Simulation summary

Within r2SCAN+rVV10, the reaction Ge-Se + CH3OH → Ge-OCH3 + H-Se of one molecule with one Ge-Se bond in GeSe (amorphous) (molecular precursor state at one 97° Ge–Se–Ge bridge selected for a low transition state, bond to be broken 2.36 Å, 4 Se on the attacked Ge, 2 Ge on the leaving Se) (remark: a learned potential made the glass) is found to have a r(Ge_attacked–Se_leaving) of 2.35 Å, a d(Ge–O) between the attacked atom and the O from the molecule of 3.68 Å, a r(O_mol···H_transferred) of 0.98 Å and a distance between the leaving-group selenium and the transferring hydrogen of 3.99 Å.